Calculated properties

crystal & method & remark & log10(k$_{d}$/s⁻¹) for desorption at 200 °C & log10(k$_{d}$/s⁻¹) for desorption at 300 °C & log10(k$_{d}$/s⁻¹) for desorption at 400 °C \\
\hline
CH3CH2CH3 adsorbed on Ni/Si-terminated NiSi(111) & detailed balance with unit sticking on rev-vdW-DF2 & this method missed its lab check on binding energies & 11.8 & 12.3 & 12.6 \\